{"compound": "In-Gd co-doped wurtzite AlN with 16.7% In and 16.7% Gd on the cation sites", "system": "stress-free, one quasi-random Al32In8Gd8N48 cell", "method": "r²SCAN+rVV10", "effective coordination number of nitrogen": 3.5, "average bond distance of N to its bonded neighbors [Å]": 1.958}
{"compound": "gaseous BBr3(PH3)", "method": "PBE0-D3(BJ)", "interatomic distance between the central boron atom and the bromine atom of the ligand [Å]": 1.990, "interatomic distance between the central boron atom and the phosphorus atom of the ligand [Å]": 1.951, "q_IAO of the central B [e]": -0.23, "central-atom B charge from Bader charge analysis [e]": 1.46}
{"compound": "thermal ALD of PtSi on Si-terminated PtSi(011) (axes b < a < c) from Pt(CH3)3Cp, then Si3H8", "system": "doses: 10 Pa for 2 s then 100 Pa for 10 s, with 5 s purges", "method": "a mean-field microkinetic model on r²SCAN+rVV10//rev-vdW-DF2 (worse than guessing on published processes)", "remark": "this model missed its lab check; the model has no sink for the precursor's carbon, so any that stays limits growth; saturation is unsure, as dense layers rebuild the surface; no growth of PtSi, with solid SiC favoured; that may be false, as this functional puts deposition too far uphill", "net Pt deposition per ALD cycle at 100 °C [atoms/nm²]": 0.00, "net Si deposition per ALD cycle at 100 °C [atoms/nm²]": 0.00, "net Pt deposition per ALD cycle at 200 °C [atoms/nm²]": 0.00, "net Si deposition per ALD cycle at 200 °C [atoms/nm²]": 0.00, "net Pt deposition per ALD cycle at 300 °C [atoms/nm²]": 0.00, "net Si deposition per ALD cycle at 300 °C [atoms/nm²]": 0.00}
{"compound": "monoclinic HfO2", "space_group": "P21/c, monoclinic", "system": "point defect P_Hf, charge 0, spin 1/2, about C1 symmetry, nucleus: O with 1 P at 1.57 Å and 2 Hf at 2.22 to 2.26 Å, 1.57 Å from the atom with the most spin", "method": "PBEsol on HSE06 geometries", "remark": "this charge is never the stable one", "a_iso(¹⁷O) [MHz]": -32.9, "¹⁷O anisotropic hfi parameter (A∥ − a)/2 [MHz]": -15.7, "¹⁷O quadrupole coupling constant [MHz]": -5.19, "spin density integrated over the atom's Voronoi cell [electrons]": 0.089}
{"compound": "gaseous Ga(C5Me5)Me", "system": "name: methyl(pentamethylcyclopentadienyl)gallium", "method": "binary-encounter-Bethe (BEB) theory on Hartree-Fock orbitals with an ωB97M-V threshold", "remark": "not checked against measurements", "maximum total electron-impact ionization cross section [Å²]": 30.3, "electron energy at the ionization cross section maximum [eV]": 72}
{"compound": "wurtzite GaN", "space_group": "P63mc, hexagonal", "system": "H_i-Ge_Ga associate, net spin 1 μB at charge +1 and 0 μB at charge 0, in a metastable form at charge +1", "method": "HISS", "remark": "one charge is never the lowest (negative U); the pair isn't bound at some charges; this method missed its lab check", "trap level Et − Ev (0/+) [eV]": 1.67, "trap depth Ec − Et (0/+) [eV]": 2.39}
{"compound": "amorphous In-Ga-Zn oxide (In:Ga:Zn = 2:2:1)", "system": "O atom (bonded to 1 In, 2 Ga and 1 Zn; to 1 In and 2 Ga without the defect; 3.43 Å from the defect) at interstitial H (charge +1; as a hydroxyl; nearest metals Zn at 2.5 Å, Zn at 2.7 Å, Ga at 2.8 Å, In at 2.8 Å and In at 2.9 Å)", "method": "LAK on r²SCAN geometries", "remark": "such values missed their lab check; a learned potential made the glass", "oxygen-17 quadrupolar coupling C_Q [MHz]": 3.23}
{"compound": "bare Cu(111) versus methylated amorphous SiO2 (a model of SiOCH), with 2.8 Si-CH3 and 1.4 OH per nm²", "system": "initial uptake of TaCl5 after the inhibitor aniline (100 Pa; a layer with a one-molecule gap in each cell wherever it stays), precursor at 10 Pa", "method": "transition-state theory on optB88-vdW//r²SCAN+rVV10 (no better than guessing on published processes)", "remark": "r2SCAN+rVV10 missed its lab check on sticking probabilities; first steps on ideal surfaces, not a film's selectivity; one patch of a glass that a learned potential made; the limits are for a further step that takes 1 s or no time; the slab may have a lower form; this approach missed its lab check on selectivity; uptake on SiOCH is rough", "lower bound on the base-10 logarithm of the uptake rate on Cu(111) relative to SiOCH at 250 °C": -4.2, "lower bound on the base-10 logarithm of the uptake rate on Cu(111) relative to SiOCH at 400 °C": -6.0, "lower bound on the base-10 logarithm of the uptake rate on Cu(111) relative to SiOCH at 550 °C": -7.1, "log10(uptake rate on Cu(111) / uptake rate on SiOCH) at 250 °C, upper limit": 0.6, "log10(uptake rate on Cu(111) / uptake rate on SiOCH) at 400 °C, upper limit": 1.3, "log10(uptake rate on Cu(111) / uptake rate on SiOCH) at 550 °C, upper limit": 1.6}